Q: What does HSE06 on r2SCAN geometries give for a Zn atom (bonded to 4 O; 3.87 Å from the defect) at an O vacancy (charge 0; the missing O was bonded to 2 In and 1 Zn; nearest metals In at 2.0 Å, In at 2.1 Å, Zn at 2.6 Å, Zn at 2.8 Å and Zn at 3.4 Å) in amorphous In-Zn oxide (In:Zn = 1:3) (remark: such values missed their lab check; a learned potential made the glass; it may ionize in a larger cell)?
A: The quadrupole coupling C_Q of ⁶⁷Zn is -39.1 MHz.